Calculated properties

PBEsol+D3(BJ) predicts that a two-dimensional (2D) nanosheet of Ga6Se5S (remark: doubtful) has a valence band maximum below the vacuum level of 5.73 eV.
PBEsol gives the (100) surface of In4GaAs2Sb3 (Imm2) (4.4 Å film) a valence band maximum below the vacuum level of 4.85 eV.
r2SCAN gives the (100) surface of RbNaS (P4/nmm) (4.7 Å film) a valence band maximum below the vacuum level of 2.64 eV.
HSE06 gives the (110) surface of wolframite-type magnesium molybdate (3.6 Å film) a valence band maximum below the vacuum level of 8.05 eV.
r²SCAN+D4 predicts that the (100) surface of Ba2AgSbO6 (I4/m) (5.6 Å film) has a valence band maximum below the vacuum level of 5.51 eV.
LDA gives the (11-20) surface of CsScS2 (R3m) (9.6 Å film) a valence band maximum below the vacuum level of 3.96 eV.
r²SCAN+D4 predicts that the (110) surface of Mg2SeTe (I-42d) (17.5 Å film) has a valence band maximum below the vacuum level of 6.19 eV.
r²SCAN+D4 gives the (100) surface of SrAu2SiSe4 (I222) (16.4 Å film) a valence band maximum below the vacuum level of 5.24 eV.
BLYP predicts that the (110) surface of PbCO2Cl (C2/m) (8.3 Å film) has a valence band maximum below the vacuum level of 6.49 eV.
HSE06 gives a film, in (010) orientation, of Ba3SnCl2 (about 10 Å thick (on the ordered crystal's own axes), with Ca for the outermost Ba) a valence band maximum below the vacuum level of 3.17 eV.
r2SCAN predicts that the (010) surface of Cs2TiF4Cl2 (C2/m) (3.4 Å film) has a valence band maximum below the vacuum level of 7.18 eV.
PBEsol predicts that the (010) surface of MgZn2O3 (Cc) (14.5 Å film) has a valence band maximum below the vacuum level of 5.62 eV.